monoclinic SrZrGeO5 (C2/c), neutral Sr vacancy (V_Sr), 32-atom cell, from the pure elements
functional: HSE06
remark: doubtful: it includes the strain energy of another functional's geometry
formation enthalpy: 10.36 eV

rhombohedral Hf2Mo3Cr (R-3m), neutral Cr-on-Mo antisite (Cr_Mo), 24-atom cell, from the pure elements
functional: r2SCAN+rVV10
formation enthalpy: 0.48 eV

Ca6Al2O (C2/m), neutral Al vacancy, 36-atom cell, from the pure elements
functional: LDA
remark: doubtful: it includes the strain energy of another functional's geometry
formation enthalpy: 1.13 eV

tetragonal Mn8Si (I4/mmm), neutral Mn vacancy (V_Mn) (next to 11 Mn and 1 Si), 27-atom cell
functional: r2SCAN
remark: doubtful
average outward relaxation of the first-neighbor shell around the defect: -0.030 Å
greatest distance moved by any host atom: 0.175 Å

MgSnAt4 (C2/m)
functional: PET-MAD-S 1.6+D3(BJ) (machine-learned potential)
frequency of the lowest Γ-point optical mode (negative values denote imaginary frequencies): 31.29 cm⁻¹

monoclinic Ni4ZnAl (C2/m)
functional: HISS
calculated band gap: 0.00 eV

tetragonal CuSn4 (P4/nbm)
functional: PBEsol
frequency of the lowest Γ-point optical mode (negative values denote imaginary frequencies): 43.93 cm⁻¹

La4N2O3 (C2/m), (010) surface, 5.5 Å film
functional: HSE12
calculated band gap: 2.02 eV